Crystal	Symmetry	System	Functional	⟨ε<sub>⊥</sub>⟩ [%]
trigonal As1 Ga2 In4 P5	P3m1	uniaxially strained by +1.5% along [1-100]	DFT-HSE06	-0.387
tetragonal Ni1 O2 Rb3	P4<sub>2</sub>/mnm	uniaxially strained by +2.25% along [110]	DFT-r2SCAN	-0.722
orthorhombic Nb11 Ti1	Cmmm	uniaxially strained by -3% along [100]	DFT-r2SCAN	1.418
Nb<sub>2</sub>AlC MAX phase	P6<sub>3</sub>/mmc	uniaxially strained by +1.2% along [11-20]	DFT-r2SCAN	-0.295
tetragonal Al9 Ni1 Ru2 Ti4	P4mm	uniaxially strained by +3% along [001]	DFT-r2SCAN	-0.980
rhombohedral Cu5 Ge1	R32	uniaxially strained by -0.75% along [11-20]	DFT-r2SCAN	0.283
gray As	R-3m	+3% uniaxial strain along [11-20]	r2SCAN+D3(BJ)	-1.258
CdZn5S6	R3	+4.5% uniaxial strain along [11-20]	DFT-HSE06	-1.299